Simulation summary

compound  symmetry  case  functional  remark  result  experimental value
PNO  No. 9  -  HSE06+BSE  -  lowest direct exciton binding energy 1.528 eV; lowest bright exciton energy 5.955 eV; refractive index at 589 nm including excitonic effects 1.872  -
GaNbO₄ (gallium orthoniobate)  No. 63  -  HSE06+BSE  -  lowest direct exciton binding energy 0.904 eV; lowest bright exciton energy 4.826 eV; refractive index at 589 nm including excitonic effects 2.075  -
Rb₂AsOF₅  No. 107  biaxially strained by +0.5% in the (110) plane  HSE06+BSE  -  lowest direct exciton binding energy 2.934 eV  -
CaTlSbBr₂Cl₄  No. 5  -  HSE06+BSE  -  lowest direct exciton binding energy 0.822 eV; lowest bright exciton energy 3.031 eV; refractive index at 589 nm including excitonic effects 2.299  -
Ag₂TeF₆  No. 162  -  HSE06+BSE  -  lowest direct exciton binding energy 1.203 eV; lowest bright exciton energy 2.747 eV; refractive index at 589 nm including excitonic effects 1.984  -
zinc-blende BeS  F-43m  -  HSE06+BSE  -  lowest direct exciton binding energy 0.413 eV; lowest bright exciton energy 6.365 eV; refractive index at 589 nm including excitonic effects 2.454  -
LiO (dilithium peroxide)  No. 12  under an applied pressure of 6 GPa  HSE06+BSE  -  lowest direct exciton binding energy 2.785 eV; lowest bright exciton energy 4.511 eV  -
BN  Fmm2  -  G0W0+BSE  doubtful: the result may have an error that comes from the set-up or the analysis  lowest direct exciton binding energy 0.472 eV  BN (hexagonal, P63/mmc): exciton binding energy 130 meV